Simulation summary

The surface step with line direction [011] on the (100) plane of Cu in Fm-3m (unreconstructed monolayer-high step modeled by a (3 -1 1) vicinal slab with 3.8 Å terraces, at the Cu site having 7 neighbors within a radius of 3.03 Å) was studied in DFT-PBEsol, where its displacement Δz from the ideal bulk site along the outward normal of the vicinal surface equals -0.11 Å, its mean signed deviation of bond lengths from their bulk values equals -2.0 % and its occupied d-band center relative to the Fermi level equals -2.40 eV. A (311)-oriented surface of MgO in Fm-3m (16.4 Å slab cleaved between layers 0.63 Å apart to expose O and Mg on opposite faces, positions optimized in the 1×1 cell, uppermost oxygen atom of the oxygen face) was studied in DFT (r2SCAN) (remark: may depend on the slab's thickness), where its z − z_bulk (z along the outward surface normal) equals -0.11 Å, its lateral atomic relaxation from the bulk-truncated position equals 0.35 Å, its QTAIM atomic charge equals -1.04 e, its shortest oxygen-magnesium distance equals 1.943 Å and its atomic magnetic moment equals 0.63 μ_B. Within DFT-PBEsol, the step along [011] on the Al-terminated (100) surface of RuAl in Pm-3m (for the Ru atom having 13 neighbors in a 3.09 Å radius, one-layer steps separated by 4.2 Å terraces on vicinal (2 -1 1), unreconstructed and stoichiometric, minimum-energy edge termination in PBEsol with chemical potentials halfway between their limits, edge atom with fewest neighbors is Al with 6) is found to have a displacement Δz from the ideal bulk site along the outward normal of the vicinal surface of -0.01 Å, a mean signed deviation of bond lengths from their bulk values of -0.4 % and an occupied d-band center relative to the Fermi level of -2.14 eV. The A-type step on the (111) surface of Ir in Fm-3m (unreconstructed monolayer-high step modeled by a (112) vicinal slab with 6.3 Å terraces, at the Ir site having 9 neighbors within a radius of 3.25 Å) was studied in DFT-PBEsol, where its displacement Δz from the ideal bulk site along the outward normal of the vicinal surface equals -0.09 Å, its mean signed deviation of bond lengths from their bulk values equals -1.5 % and its occupied d-band center relative to the Fermi level equals -3.36 eV. A (311)-oriented surface of CoSi2 in Fm-3m (fluorite-type structure, 16.0 Å slab, relaxed in the 1×1 cell, cut between atomic planes 0.40 Å apart, with Co outermost on one side and Si on the other, on the side cut with Si outermost, for the Co atom 0.99 Å below the outermost atom) was studied in DFT (r2SCAN) (remark: may be of another magnetic state; r2SCAN probably overstates the clean faces' magnetism), where its z − z_bulk (z along the outward surface normal) equals 0.02 Å, its lateral atomic relaxation from the bulk-truncated position equals 0.03 Å, its QTAIM atomic charge equals -1.02 e and its shortest cobalt-silicon distance equals 2.227 Å. The (100) surface of FeAl in Pm-3m (17.0 Å slab, relaxed in the 1×1 cell, cut between atomic planes 1.42 Å apart, with Fe outermost on one side and Al on the other, on the side cut with Al outermost, for the Fe atom 1.21 Å below the outermost atom) was studied in DFT (r2SCAN) (remark: a lower, probably false magnetic state was set aside), where its z − z_bulk (z along the outward surface normal) equals 0.05 Å, its lateral atomic relaxation from the bulk-truncated position equals 0.00 Å, its QTAIM atomic charge equals -2.50 e and its shortest iron-aluminum distance equals 2.345 Å. The A-type step on the (111) surface of Rh in Fm-3m (unreconstructed monolayer-high step modeled by a (335) vicinal slab with 8.5 Å terraces, site-averaged over Rh having 9 neighbors within a radius of 3.20 Å) was studied in DFT-PBEsol, where its displacement Δz from the ideal bulk site along the outward normal of the vicinal surface equals -0.06 Å, its mean signed deviation of bond lengths from their bulk values equals -0.9 % and its occupied d-band center relative to the Fermi level equals -2.62 eV. Within r²SCAN+rVV10, a (0001)-oriented surface of MoS2 in P63/mmc (2H polytype, 24.9 Å slab, relaxed in the 1×1 cell, cut between atomic planes 3.10 Å apart, with S outermost on both sides, for the Mo atom 1.56 Å below the outermost atom) is found to have a z − z_bulk (z along the outward surface normal) of 0.00 Å, a lateral atomic relaxation from the bulk-truncated position of 0.00 Å, a QTAIM atomic charge of 1.29 e and a shortest molybdenum-sulfur distance of 2.404 Å. The open step along [11-2] on the (111) surface of Al3Sc (L12 structure, unreconstructed, one layer high, from the vicinal (243) surface with terraces 8.6 Å wide, lowest-energy edge termination in PBEsol at midway chemical potentials, whose least coordinated atom is Sc with 6 neighbours, with 0.33 more Sc atoms per period than the crystal and its terraces would have, mean over the Al atoms with 8 neighbours within 3.46 Å) was studied in DFT-PBEsol, where its displacement Δz from the ideal bulk site along the outward normal of the vicinal surface equals 0.05 Å and its mean signed deviation of bond lengths from their bulk values equals 0.1 %. Within DFT (r2SCAN), a (10-10)-oriented surface of TaN in P-6m2 (outermost nitrogen atom on the N-terminated face of a relaxed 17.8 Å WC-type slab, 1×1 surface unit cell, cut between layers 1.70 Å apart, back face Ta-terminated) is found to have a z − z_bulk (z along the outward surface normal) of -0.19 Å, a lateral atomic relaxation from the bulk-truncated position of 0.00 Å, a QTAIM atomic charge of -1.57 e and a shortest nitrogen-tantalum distance of 2.143 Å. Within DFT-PBEsol, the step along [011] on the Al-ended (100) surface of NiAl in Pm-3m (unreconstructed, one layer high, from the vicinal (5 -1 1) surface with terraces 10.1 Å wide, second lowest-energy edge termination in PBEsol at midway chemical potentials, whose least coordinated atom is Al with 6 neighbours, stoichiometric, mean over the Ni atoms with 13 neighbours within 2.98 Å) is found to have a displacement Δz from the ideal bulk site along the outward normal of the vicinal surface of 0.05 Å, a mean signed deviation of bond lengths from their bulk values of 0.1 % and an occupied d-band center relative to the Fermi level of -2.40 eV. A (110)-oriented surface of WSi2 in I4/mmm (C11b crystal cleaved between atomic layers separated by 2.27 Å, 15.9 Å slab ending in W and Si at both top and bottom, after relaxation in the 1×1 cell, Si atom nearest the vacuum) was studied in DFT (r2SCAN), where its z − z_bulk (z along the outward surface normal) equals 0.03 Å, its lateral atomic relaxation from the bulk-truncated position equals 0.03 Å, its QTAIM atomic charge equals -0.07 e and its nearest-neighbor Si-Si distance equals 2.519 Å.